Compound & Symmetry & System & Theory & Result \\
\hline
cobalt nickel boride Co$_{3}$NiB$_{4}$ & Pm & - & r2SCAN meta-GGA & E$_{form}$ -0.28 eV/atom \\
CuAsTe & C2/c & - & r2SCAN+rVV10 & E$_{form}$ -0.01 eV/atom \\
Ag$_{2}$Cr$_{3}$Hf$_{4}$Si$_{3}$O$_{24}$ & P1 & - & r2SCAN meta-GGA & net spin moment 0.00 Bohr magnetons per atom \\
Lu$_{2}$Sc$_{4}$SiS$_{5}$ & C2/m & - & r2SCAN meta-GGA & hyperbolic bandwidth 0.00 eV; CIE 1976 a,b chroma 14; CIELAB L* 53; a* value -5; b* value -13; plasma energy (minimum over polarisation directions) 4.39 eV \\
calcium nickel oxide CaNi$_{2}$O$_{4}$ & P2$_{1}$/m & (201)-oriented surface & r2SCAN meta-GGA & surface energy 0.87 J/m² \\
Ti3Ru3As2P & P-62m & - & r2SCAN+rVV10 & G-modulus 102 GPa; E 265 GPa \\
actinium carbide AcC$_{2}$ & I4/mmm & - & r2SCAN meta-GGA & E$_{form}$ -0.26 eV/atom \\
InSiSe$_{3}$ & R$\bar{3}$ & - & rev-vdW-DF2 & E$_{form}$ -0.48 eV/atom \\